Calculated properties

Formula, System, Method, Density of states N(E) averaged over approximately E_F ± 0.2 eV [states/eV per atom]
B19 VPt(0 0 1) surface, 9.5 Å thick, PBEsol, 1.279